{"compound": "Sn7Si9", "space_group": "Cm", "system": "neutral Sn-on-Si antisite (site 2 of 9), 48-atom cell", "method": "HSE06", "theoretical gap between filled and empty levels [eV]": 0.000}
{"compound": "Co4PdAl5", "space_group": "P4/mmm", "system": "(101) surface, 5.5 Å film", "method": "HSE06", "theoretical band gap [eV]": 0.0}